| Compound | Space group | Case | Functional | Remark | E − E(P63/mmc) [meV/atom] |
|---|---|---|---|---|---|
| WC-type molybdenum mononitride | P$\bar{6}$m2 | - | r2SCAN | doubtful: it includes the strain energy of another functional's geometry | 92.09 |
| tetragonal copper(II) selenide | P4/nmm | - | LDA | doubtful: it includes the strain energy of another functional's geometry | 22.79 |
| rhombohedral carbon | R$\bar{3}$m | initial space group R$\bar{3}$m, form 1 | rev-vdW-DF2 | - | 3.92 |
| cubic boron nitride | Fm$\bar{3}$m | - | rVV10 | - | 1923 |
| cubic sodium sulfide | - | - | PET-OMat-S (machine-learned potential) | - | -101.2 |
| cubic nickel antimonide | Fm$\bar{3}$m | - | LAK | doubtful: it includes the strain energy of another functional's geometry | 308.1 |